Computed values

When NiAgRuCu₂Al₅ in Cm is calculated with r2SCAN, the average distance from Ag to its 10 nearest neighbors is 2.725 Å and the average distance from Ru to its 10 nearest neighbors is 2.616 Å. When NiAg₂Cu₂Al₅ in Cm is calculated with r2SCAN, the average distance from Ag to its 10 nearest neighbors is 2.691 Å.